{"compound": "clean W(110) surface", "system": "reaction Hf(NMe2)4 → C8H23HfN4* + H* (by C-H scission; Hf(NMe2)4 = tetrakis(dimethylamido)hafnium) at a full inhibitor layer of (dimethylamino)dimethyl(octyl)silane (bound by SiMe2(nOct)(NMe2) → SiC11H26N* + CH3*; 1.3 per nm²), less one molecule per cell,, 1.48 nm² supercell", "method": "r2SCAN+rVV10", "remark": "not checked against measurements", "apparent activation energy relative to the separated reactants [eV]": -0.58, "activation barrier from the adsorbed state [eV]": 0.56, "shift of the transition-state energy by the inhibitor, inhibited less uninhibited surface, each at its best site [eV]": 3.03, "reaction energy from the separated reactants to the adsorbed products [eV]": -3.11}
{"compound": "amorphous HfO₂ with 6.7 OH/nm²", "system": "reaction O-[C3H9Si]* + HfI4 → O-HfI3* + [C3H9Si]I at a full inhibitor layer of (dimethylamino)trimethylsilane (bound by SiMe3(NMe2) + H* → SiC3H9* + C2H7N; 2.5 per nm²), 1.19 nm² supercell", "method": "rev-vdW-DF2//r2SCAN+rVV10", "remark": "not checked against measurements; one patch of a glass that a learned potential made", "apparent activation energy relative to the separated reactants [eV]": 1.32, "activation barrier from the adsorbed state [eV]": 1.86, "reaction energy from the separated reactants to the adsorbed products [eV]": -0.46, "overall energy change of reaction from isolated reactants to isolated products [eV]": -1.00}
{"compound": "clean (100)-oriented TiN surface", "system": "reaction [C4H10Si]H* + MoO2Cl2 → [C4H10Si]MoO2Cl* + HCl at a full inhibitor layer of butylsilane (bound by SiH3(nBu) → SiC4H11* + ½ H2; 5.6 per nm²), 1.78 nm² supercell", "method": "rev-vdW-DF2//r2SCAN+rVV10", "remark": "not checked against measurements; the reference layer relaxed to a lower form; the top may be a constrained point on the way into the layer", "apparent activation energy relative to the separated reactants [eV]": 2.95}
{"compound": "amorphous Al₂O₃ slab terminated by 7.2 F per nm²", "system": "reaction Ru(tmm)(CO)3 → Ru(tmm)(CO)2* + CO (Ru(tmm)(CO)3 = tricarbonyl(trimethylenemethane)ruthenium) at a full inhibitor layer of (dimethylamino)trimethylsilane (bound by SiMe3(NMe2) → SiMe3(NMe2)*; 0.9 per nm²), 1.11 nm² supercell", "method": "rev-vdW-DF2//r2SCAN+rVV10", "remark": "not checked against measurements; one patch of a glass that a learned potential made; the slab has a lower form", "apparent activation energy relative to the separated reactants [eV]": 1.12, "activation barrier from the adsorbed state [eV]": 1.85, "shift of the transition-state energy by the inhibitor, inhibited less uninhibited surface, each at its best site [eV]": 0.43, "reaction energy from the separated reactants to the adsorbed products [eV]": 1.00, "overall energy change of reaction from isolated reactants to isolated products [eV]": 1.19}